Simulation summary

Crystal	System	Functional	Remark	Result
amorphous GeSe	reaction Ge-Ge + HCl → Ge-Cl + H-Ge of one molecule with one Ge-Ge bond, at one 2.52 Å bond picked as typical, with the attacked Ge bonded to 4 Ge, and the leaving Ge to 2 Se and 2 Ge at angles of 85°, 114° and 120° to the bond	PBE0-D3(BJ) on r2SCAN+rVV10 geometries	barely checked against measurements; a learned potential made the glass; other bonds change too; probably about 0.2 eV too low, to judge by coupled cluster on molecules	ETS (vs. free gas + empty glass) 1.95 eV; activation energy relative to the molecule's lowest-energy state next to the bond 1.47 eV
BPSG with an atomic ratio B:P:Si = 3:2:14 (modeled as Si28B6P4O75)	reaction Si-O + H2S → Si-SH + H-O of one molecule with one Si-O bond, one site chosen for a low-lying TS, d(Si–O) = 1.62 Å, ∠Si–O–Si = 144°, 4 O on the attacked Si, 2 Si on the leaving O	PBE0-D3(BJ) on r2SCAN+rVV10 geometries	barely checked against measurements; the glass is a bond-switching model; probably about 0.2 eV too low, to judge by coupled cluster on molecules	ETS (vs. free gas + empty glass) 1.12 eV; activation energy relative to the molecule's lowest-energy state next to the bond 1.44 eV
clean (001) surface of InAs in the β2(2×4) structure	reaction Sb(CH3)3(g) → Sb(CH3)2* + CH3* (dissociative adsorption) at the two atoms of one dimer (bare As and bare As), top-dimer site, 2.96 nm² simulation cell	HSE06-D3(BJ)//r2SCAN+rVV10	r2SCAN+rVV10 missed its lab check on barriers; a higher saddle may lie on the way; the saddle covers only part of the step	ETS − E(separated reactants) 1.42 eV
hydroxylated rutile SnO2(110), with 4.7 terminal OH and 4.7 bridging OH per nm²	etch step *Sn + *OH + HCl(g) + H2O(g) → *Sn-Cl + H2O(g) + H2O(g) (HCl turning OH into H2O, with H2O as the proton's relay), 1.29 nm² cell	rev-vdW-DF2//r2SCAN+rVV10	not checked against measurements; a barrierless path may exist; sensitive to the slab's thickness	energy of the transition state with respect to the infinitely separated reactants -0.41 eV; transition-state energy relative to the adsorbed products 0.80 eV; overall reaction barrier, taken as the greatest climb from any state to a later one on the energy profile including desorption 0.86 eV
amorphous GeSe2	reaction Se-Se + CH3OH → Se-OCH3 + H-Se of one molecule with one Se-Se bond, at one 2.38 Å bond picked for a low transition state, with the attacked Se bonded to 1 Ge and 1 Se, and the leaving Se to 1 Ge and 1 Se at an angle of 96° to the bond	r2SCAN+rVV10	barely checked against measurements; a learned potential made the glass; probably about 0.2 eV too low, to judge by coupled cluster on molecules; a higher saddle may lie on the way; counted from a lower form of the glass	ETS (vs. free gas + empty glass) 1.36 eV
hydrogenated amorphous silicon carbide (SiC:H) with 42% H (modelled as Si40C44H60)	reaction Si-C + HBr → Si-Br + H-C of one molecule with one Si-C bond, at one 1.88 Å bond picked as typical, with the attacked Si bonded to 4 C, and the leaving C to 2 H and 2 Si at angles of 107°, 108° and 111° to the bond	PBE0-D3(BJ) on r2SCAN+rVV10 geometries	barely checked against measurements; the glass is a bond-switching model; probably about 0.2 eV too low, to judge by coupled cluster on molecules; a higher saddle may lie on the way	ETS (vs. free gas + empty glass) 1.90 eV; activation energy relative to the molecule's lowest-energy state next to the bond 2.27 eV
Si32P4O74 model of phosphosilicate glass with one phosphorus atom per eight silicon atoms	reaction P=O + HCl → P(Cl)-OH of one molecule with one P=O bond, at a representative 1.45 Å P=O bond, attack at the P of the PO₄ unit with bonds of 1.45, 1.57, 1.57 and 1.58 Å, double-bond O linked to 1 P	r2SCAN on r2SCAN+rVV10 geometries	barely checked against measurements; the glass is a bond-switching model; probably about 0.2 eV too low, to judge by coupled cluster on molecules	ETS (vs. free gas + empty glass) 1.34 eV; activation energy relative to the molecule's lowest-energy state next to the bond 1.31 eV
amorphous Si52N56H16 (a model of Si-rich SiN:H at 13 at.% H concentration)	reaction Si-H + NH3 → Si-NH2 + H2 of one molecule with one Si-H bond, 1.49 Å bond taken as typical, attacked Si (1 H, 2 N, 1 Si), leaving H (1 Si)	rev-vdW-DF2 on r2SCAN+rVV10 geometries	barely checked against measurements; the glass is a bond-switching model; probably about 0.2 eV too low, to judge by coupled cluster on molecules; a higher saddle may lie on the way	ETS (vs. free gas + empty glass) 1.43 eV; activation energy relative to the molecule's lowest-energy state next to the bond 0.47 eV
MgAl2O4 glass	reaction Mg-O + HF → Mg-F + H-O of one molecule with one Mg-O bond, one site picked for a low TS, d(Mg–O) = 2.01 Å, CN(attacked Mg) = 5 O, CN(leaving O) = 2 Al + 1 Mg, angles to the bond at O = 98°, 151°	PBE0-D3(BJ) on r2SCAN+rVV10 geometries	barely checked against measurements; a learned potential made the glass; probably about 0.2 eV too low, to judge by coupled cluster on molecules; the search is unsure in glasses with a metal; the attacked bond doesn't fully break	ETS (vs. free gas + empty glass) -0.36 eV
Ta3N5 glass	reaction Ta-N + H2 → Ta-H + H-N of one molecule with one Ta-N bond, for one 2.01 Å Ta–N linkage taken as typical, its attacked Ta having 6 bonds to N and its outgoing N bridging 4 Ta at 87°, 94° and 152° to the linkage	r2SCAN on r2SCAN+rVV10 geometries	barely checked against measurements; a learned potential made the glass; probably about 0.2 eV too low, to judge by coupled cluster on molecules; the search is unsure in glasses with a metal; the attacked bond doesn't fully break	ETS (vs. free gas + empty glass) 2.06 eV; activation energy relative to the molecule's lowest-energy state next to the bond 1.61 eV
β-Si3N4(0001) surface with 6.0 NH2 groups and 6.0 NH groups per nm²	etch step (*N)2(*NH)Si(SH) + HF(g) + H2O(g) → (*N)2SiF(SH) + *NH2 + H2O(g) (HF breaking the Si-N back bond (to *NH), with H2O as the proton's relay), simulation cell of 1.50 nm²	RPBE//r2SCAN+rVV10	r2SCAN+rVV10 missed its lab check on barriers; a higher saddle may lie on the way; the path runs on past a lower adduct	energy of the transition state with respect to the infinitely separated reactants 1.79 eV; Ea,rev (from an intermediate) 1.29 eV
amorphous SiO2 with one OH group per six Si atoms (Si36O75H6 model)	reaction Si-OH + HBr → Si-Br + H2O of one molecule with one Si-OH bond, one site selected for a low-lying product, d(Si–O) = 1.62 Å, ∠Si–O–H = 118°, attacked Si with 4 O neighbors, leaving O with 1 H and 1 Si	r2SCAN+rVV10	barely checked against measurements; the glass is a bond-switching model; probably about 0.2 eV too low, to judge by coupled cluster on molecules	ETS (vs. free gas + empty glass) 0.75 eV; activation energy relative to the molecule's lowest-energy state next to the bond 1.31 eV
amorphous hydrogenated silicon with 10 at.% hydrogen content (simulated as H12Si108)	reaction Si-Si + HBr → Si-Br + H-Si of one molecule with one Si-Si bond, lowest obtained in a survey of bonds of the same type	r2SCAN+rVV10	barely checked against measurements; a learned potential made the glass; some cells of the glass have a lower form; probably about 0.2 eV too low, to judge by coupled cluster on molecules; the molecule may have easier ways to react; the attacked bond doesn't fully break	ETS (vs. free gas + empty glass) -0.13 eV
hydroxylated m-HfO2(-111) slab carrying 2.3 terminal OH and 2.3 bridging OH groups per square nanometre	reaction O-H* + SiH2(NHtBu)2 → O-SiH2(NHtBu)* + tBuNH2 (first ligand exchange), in-plane supercell area of 1.31 nm²	rev-vdW-DF2//r2SCAN+rVV10	r2SCAN+rVV10 missed its lab check on barriers; the saddle may be that of another motion	barrier height measured from the separated reactants -0.78 eV; Ea,rev from an intermediate 0.23 eV
Ta2O5 glass	reaction Ta-O + CH3OH → Ta-OCH3 + H-O of one molecule with one Ta-O bond, one representative bond, d(Ta–O) = 2.03 Å, forming ∠Ta–O–Ta = 130° and 135°, attacked Ta bound to 6 O, leaving O to 3 Ta	r2SCAN+rVV10	barely checked against measurements; a learned potential made the glass; other bonds change too; probably about 0.2 eV too low, to judge by coupled cluster on molecules; the search is unsure in glasses with a metal; the attacked bond doesn't fully break	ETS (vs. free gas + empty glass) 1.98 eV
Si2N2O glass	reaction Si-O + H2S → Si-SH + H-O of one molecule with one Si-O bond, attack on Si bonded to 1 O and 3 N, cleaving one typical 1.64 Å bond to O that bridges 2 Si at 133°	r2SCAN on r2SCAN+rVV10 geometries	barely checked against measurements; a learned potential made the glass; probably about 0.2 eV too low, to judge by coupled cluster on molecules; the attacked bond doesn't fully break	ETS (vs. free gas + empty glass) 4.20 eV
(100)-oriented germanium (2×1 surface, 1 OH + 1 H on each dimer, all OH on one side of the dimer row)	etch step (*Ge)2(*GeH)Ge(OH) + HCl(g) → (*Ge)2GeCl(OH) + *GeH2 (HCl breaking the Ge-Ge dimer bond), reacting Ge with initial Ge–O 1.80 Å and Ge–Ge 2.44, 2.45, 2.51 Å, 2.51 Å bond cleaved, 1.28 nm² supercell	r2SCAN+rVV10	this method missed its lab check on barriers; a higher saddle may lie on the way; a lower path may exist	energy of the transition state with respect to the infinitely separated reactants 0.84 eV; reverse activation barrier 1.57 eV
bond-switching model of amorphous SiO2 at normal density	reaction Si-O + H2 → Si-H + H-O of one molecule with one Si-O bond, lowest obtained in a survey of bonds of the same type	r2SCAN+rVV10	barely checked against measurements; the glass is a bond-switching model; probably about 0.2 eV too low, to judge by coupled cluster on molecules; the attacked bond doesn't fully break	ETS (vs. free gas + empty glass) 1.85 eV
clean Ge(001)-(2×1) surface	reaction AsH3(g) → AsH2* + H* (dissociative adsorption; AsH2 goes to the Ge atom and H to the P atom) at the two atoms of one dimer (bare Ge and bare P), A = 2.56 nm² per surface cell	RPBE//r2SCAN+rVV10	r2SCAN+rVV10 missed its lab check on barriers	ETS − E(separated reactants) 0.51 eV; barrier for the reverse reaction 1.47 eV
amorphous Al2SiO5	reaction Al-O + H2 → Al-H + H-O of one molecule with one Al-O bond, at one 1.87 Å bond picked as typical, with the attacked Al bonded to 5 O, and the leaving O to 4 Al at angles of 84°, 123° and 138° to the bond	r2SCAN on r2SCAN+rVV10 geometries	barely checked against measurements; a learned potential made the glass; probably about 0.2 eV too low, to judge by coupled cluster on molecules; the search is unsure in glasses with a metal	ETS (vs. free gas + empty glass) 2.91 eV; activation energy relative to the molecule's lowest-energy state next to the bond 2.56 eV
x = 1.5 composition of a-SiOₓ modeled by Si44O66	reaction Si-O + NH3 → Si-NH2 + H-O of one molecule with one Si-O bond, single site chosen for a low-energy product: bond length 1.63 Å, Si under attack with 4 O neighbors, departing O with 2 Si neighbors and a bond angle of 153°	PBE0-D3(BJ) on r2SCAN+rVV10 geometries	barely checked against measurements; the glass is a bond-switching model; probably about 0.2 eV too low, to judge by coupled cluster on molecules	ETS (vs. free gas + empty glass) 0.88 eV; activation energy relative to the molecule's lowest-energy state next to the bond 1.24 eV
Si40O40N18C10H14 model of amorphous SiOCN with 11 at.% hydrogen	reaction Si-C + HCl → Si-Cl + H-C of one molecule with one Si-C bond, scissile bond of 1.98 Å chosen to give a low-energy transition structure, attacked Si center bearing 3 O and 1 C, departing C bearing 2 H and 2 Si, angled 101°, 102° and 140° from that bond	r2SCAN+rVV10	barely checked against measurements; the glass is a bond-switching model; probably about 0.2 eV too low, to judge by coupled cluster on molecules; includes a lasting rearrangement of the glass; a higher saddle may lie on the way	ETS (vs. free gas + empty glass) 0.71 eV
amorphous As2Se3	reaction As-As + HF → As-F + H-As of one molecule with one As-As bond, at one 2.55 Å bond picked for a low transition state, with the attacked As bonded to 2 Se and 1 As, and the leaving As to 2 Se and 1 As at angles of 101° and 103° to the bond	r2SCAN on r2SCAN+rVV10 geometries	barely checked against measurements; a learned potential made the glass; other bonds change too; probably about 0.2 eV too low, to judge by coupled cluster on molecules; the highest of 3 saddles	ETS (vs. free gas + empty glass) 0.89 eV; activation energy relative to the molecule's lowest-energy state next to the bond 1.22 eV
InGaZnO4 glass	reaction In-O + H2 → In-H + H-O of one molecule with one In-O bond, one site picked for a low TS, d(In–O) = 2.09 Å, CN(attacked In) = 5 O, CN(leaving O) = 1 Zn + 2 In, angles to the bond at O = 93°, 132°	PBE0-D3(BJ) on r2SCAN+rVV10 geometries	barely checked against measurements; a learned potential made the glass; other bonds change too; probably about 0.2 eV too low, to judge by coupled cluster on molecules; the search is unsure in glasses with a metal; reducing the cations instead may be far more favourable; includes a lasting rearrangement of the glass	ETS (vs. free gas + empty glass) 0.56 eV